r²SCAN run on S substituting for Mo at the coincidence interface of tetragonal MoSi2(110) with β-Si3N4(0001), substituting on the most open Mo site, one solute atom per 0.53 nm², matched at 3:1 surface cells, rotated by 29.9°, Si3N4 strained by 3.1% and 2.8% (remark: not checked against measurements; an idealized interface, with no sites tried inside the Si3N4) finished: energy of the segregated solute minus that of the solute on a substitutional site in bulk MoSi2 = -5.05 eV